Calculated properties

clean Ge(111)-(2×2) adatom reconstruction, reaction GeCl4(g) → GeCl3* + Cl* (dissociative adsorption; GeCl3 goes to the Ge rest atom and Cl to the Ge adatom) at an adatom and the nearest rest atom (bare Ge and bare Ge), A = 1.66 nm² per surface cell | HSE06-D3(BJ)//r2SCAN+rVV10 (remark: r2SCAN+rVV10 missed its lab check on barriers; the saddle may be that of another motion) | barrier height referenced to the adsorbed state: 0.02 eV | transition-state energy relative to the separated reactants: -0.72 eV | backward reaction barrier: 1.57 eV | ΔE‡_overall, largest rise from any state to a subsequent one: 0.02 eV
In-adatom-stabilized clean InN(000-1)-(2×2) surface, reaction SiH4(g) → SiH3* + H* (dissociative adsorption; SiH3 goes to the N rest atom and H to the In adatom) at an adatom and the nearest rest atom (bare In and bare N), A = 1.30 nm² per surface cell | rev-vdW-DF2//r2SCAN+rVV10 (remark: r2SCAN+rVV10 missed its lab check on barriers) | barrier height referenced to the adsorbed state: 0.00 eV | transition-state energy relative to the separated reactants: -0.55 eV | backward reaction barrier: 2.31 eV | ΔE‡_overall, largest rise from any state to a subsequent one: 0.00 eV